Calculated properties

* a-InGaZnO4 (cooling rate 3 K/ps), O atom (bonded to 1 In, 1 Ga and 1 Zn; 2.74 Å from the defect) at an O vacancy (charge 0; the missing O was bonded to 1 In, 1 Ga and 2 Zn; nearest metals Ga at 1.6 Å, Zn at 1.9 Å, Zn at 2.5 Å, In at 2.5 Å and Ga at 3.5 Å): r2SCAN (remark: not checked against measurements; a learned potential made the glass; with the core hole its sign may differ) initial-state O 1s binding-energy shift (relative to its element's mean in the defect-free film) -0.12 eV, initial-state O 1s binding-energy shift (relative to the same atom without the defect) 0.11 eV